crystal  symmetry  case  theory  electron effective mass m* [mₑ]
SnGeSi2O8  Immm  [001], [100] shear strain component = +4.5%  DFT-PBE  0.31
Sr2HfZrO6  Amm2  -  DFT-r2SCAN  0.57